Calculated properties

Q: What does r2SCAN+U give for BaSrCeCrO6 (P1)?
A: The dNN(Cr–O) is 1.87 angstrom, the dNN(Ce–O) is 2.19 angstrom, the dNN(Sr–O) is 2.61 angstrom and the dNN(Ba–O) is 2.73 angstrom.

Task: estimate the r2SCAN meta-GGA result for CaY4S4 (#12).
Answer: dNN(Y–S) 2.73 angstrom and dNN(Ca–S) 2.74 angstrom

Q: What does r2SCAN meta-GGA give for ZrAuAl (#187)?
A: The dNN(Au–Al) is 2.55 angstrom and the dNN(Zr–Au) is 3.03 angstrom.

Task: estimate the r2SCAN+rVV10 result for K2CeCl8 (#12).
Answer: NN Cl–Cl separation 2.06 angstrom, dNN(Ce–Cl) 2.63 angstrom and dNN(K–Cl) 3.05 angstrom

Q: What does r2SCAN+rVV10 give for K2Pa2NpSe6 (#12)?
A: The dNN(Pa–Se) is 2.89 angstrom, the dNN(Np–Se) is 2.94 angstrom and the dNN(K–Se) is 3.30 angstrom.

Task: estimate the r2SCAN meta-GGA result for AuRu(PO4)2 (#2).
Answer: dNN(P–O) 1.51 angstrom, dNN(Ru–O) 1.93 angstrom and dNN(Au–O) 2.04 angstrom

Task: estimate the r2SCAN+U result for BaTm2CoO5 (#62).
Answer: dNN(Co–O) 2.00 angstrom, dNN(Tm–O) 2.26 angstrom and dNN(Ba–O) 2.70 angstrom

Q: What does r2SCAN meta-GGA give for LiBaInF6 (#163)?
A: The dNN(Li–F) is 2.05 angstrom, the dNN(In–F) is 2.08 angstrom and the dNN(Ba–F) is 2.62 angstrom.

Q: What does r2SCAN meta-GGA give for K4IrO4 (C2/m)?
A: The dNN(Ir–O) is 1.91 angstrom and the dNN(K–O) is 2.64 angstrom.

Task: estimate the r2SCAN meta-GGA result for PbAc3Ga5O14 (P321).
Answer: dNN(Ga–O) 1.81 angstrom, dNN(Pb–O) 2.17 angstrom and dNN(Ac–O) 2.53 angstrom

Task: estimate the r2SCAN meta-GGA result for Ti4CrRh3 (#123).
Answer: dNN(Ti–Cr) 2.62 angstrom and dNN(Ti–Rh) 2.64 angstrom

Task: estimate the r2SCAN meta-GGA result for AuAlBi (#129).
Answer: dNN(Au–Al) 2.59 angstrom and dNN(Au–Bi) 3.04 angstrom

Q: What does r2SCAN+rVV10 give for KHgF (P4/nmm)?
A: The dNN(K–F) is 2.59 angstrom and the dNN(Hg–F) is 2.93 angstrom.

Task: estimate the r2SCAN meta-GGA result for Hf2ZrPd2 (#127).
Answer: dNN(Hf–Pd) 2.76 angstrom and dNN(Zr–Pd) 3.03 angstrom

Q: What does r2SCAN+rVV10 give for Pb2TcBr8 (#12)?
A: The dNN(Tc–Br) is 2.52 angstrom and the dNN(Pb–Br) is 2.86 angstrom.

Q: What does r2SCAN meta-GGA give for SmIr3B2 (#191)?
A: The dNN(Ir–B) is 2.22 angstrom and the NN Sm–Sm separation is 3.13 angstrom.

Task: estimate the r2SCAN meta-GGA result for MnFeRu2 (#44).
Answer: dNN(Fe–Ru) 2.56 angstrom and dNN(Mn–Ru) 2.60 angstrom

Task: estimate the r2SCAN meta-GGA result for CaCu5Ga7 (#44).
Answer: dNN(Cu–Ga) 2.49 angstrom, NN Cu–Cu separation 2.55 angstrom, NN Ga–Ga separation 2.59 angstrom and dNN(Ca–Ga) 2.96 angstrom

Task: estimate the r2SCAN meta-GGA result for NbIr3 (Pm-3m).
Answer: dNN(Nb–Ir) 2.76 angstrom

Task: estimate the r2SCAN meta-GGA result for YCrS3 (#62).
Answer: dNN(Cr–S) 2.41 angstrom and dNN(Y–S) 2.69 angstrom

Q: What does r2SCAN meta-GGA give for AgAu6Zn5 (Cmmm)?
A: The dNN(Au–Zn) is 2.67 angstrom and the dNN(Ag–Au) is 2.81 angstrom.

Q: What does r2SCAN meta-GGA give for Zr4Al11Si (#47)?
A: The dNN(Zr–Si) is 2.79 angstrom, the dNN(Zr–Al) is 2.80 angstrom and the NN Al–Al separation is 2.82 angstrom.

Task: estimate the r2SCAN meta-GGA result for CsNaSi2O5 (Pna21).
Answer: dNN(Si–O) 1.57 angstrom, dNN(Na–O) 2.24 angstrom and dNN(Cs–O) 3.02 angstrom

Task: estimate the r2SCAN meta-GGA result for Cu3Te2S2 (#12).
Answer: dNN(Cu–S) 2.18 angstrom and dNN(Cu–Te) 2.62 angstrom